{"compound": "Sr12Fe7WO28", "space_group": "P4mm", "method": "r²SCAN+U", "ΔE_f [eV/atom]": -2.51}
{"compound": "Li3AgZn2In2Al2S10", "space_group": "P1", "method": "r²SCAN+rVV10", "ΔE_f [eV/atom]": -1.08}
{"compound": "Al2Si2B2O5N2(PO4)(OH)", "space_group": "P1", "method": "r2SCAN", "ΔE_f [eV/atom]": -2.52}
{"compound": "MgNi3O4", "space_group": "P6_3mc", "method": "r²SCAN+U", "ΔE_f [eV/atom]": -1.57}
{"compound": "LaZn3As3", "space_group": "Cm", "method": "r2SCAN", "ΔE_f [eV/atom]": -0.69}
{"compound": "HfInB", "space_group": "C2/m", "method": "r2SCAN", "ΔE_f [eV/atom]": -0.59}
{"compound": "HgPo (mercury polonide)", "space_group": "F-43m", "method": "r²SCAN+rVV10", "ΔE_f [eV/atom]": -0.02}
{"compound": "InTe3", "space_group": "P4/nmm", "method": "r²SCAN+rVV10", "ΔE_f [eV/atom]": -0.19}
{"compound": "Rb2CaHgF6", "space_group": "P-3m1", "method": "r2SCAN", "ΔE_f [eV/atom]": -2.91}
{"compound": "MgZnAl2O5", "space_group": "P3m1", "method": "r2SCAN", "ΔE_f [eV/atom]": -2.81}
{"compound": "HfNb2Al2C2", "space_group": "P-3m1", "method": "r2SCAN", "ΔE_f [eV/atom]": -0.56}
{"compound": "Ag5Bi4Se4S5", "space_group": "I4/mmm", "method": "r²SCAN+rVV10", "ΔE_f [eV/atom]": -0.27}
{"compound": "CaMn6Sn6", "space_group": "P6/mmm", "method": "r2SCAN", "ΔE_f [eV/atom]": -0.16}
{"compound": "Nb2MoO8", "space_group": "P1", "method": "r2SCAN", "ΔE_f [eV/atom]": -2.58}
{"compound": "Bi2Po3", "space_group": "C2/m", "method": "r²SCAN+D4", "ΔE_f [eV/atom]": -0.14}
{"compound": "Al2SnO4", "space_group": "Ama2", "method": "r²SCANh", "ΔE_f [eV/atom]": -2.69}
{"compound": "NaMn2FeO6", "space_group": "Pnma", "method": "r²SCAN+U", "ΔE_f [eV/atom]": -1.87}
{"compound": "Sr2BiAlO6", "space_group": "Fm-3m", "method": "r2SCAN", "ΔE_f [eV/atom]": -2.47}
{"compound": "ScGa2AlO6", "space_group": "Pna2_1", "method": "r2SCAN", "ΔE_f [eV/atom]": -2.81}
{"compound": "NiZrTe2", "space_group": "P-3m1", "method": "r2SCAN", "ΔE_f [eV/atom]": -0.63}
{"compound": "TlInP2", "space_group": "R3m", "method": "r2SCAN", "ΔE_f [eV/atom]": -0.11}
{"compound": "Ta2O5", "space_group": "C2/m", "method": "r²SCAN+rVV10", "ΔE_f [eV/atom]": -3.02, "experiment": "Ta2O5 (phase not stated): formation enthalpy = -486 kcal/mol (298 K)"}
{"compound": "K2CaTiO4", "space_group": "Pbcm", "method": "r²SCAN+rVV10", "ΔE_f [eV/atom]": -2.79}
{"compound": "W2ReGa", "space_group": "P4/nmm", "method": "r2SCAN", "ΔE_f [eV/atom]": -0.06}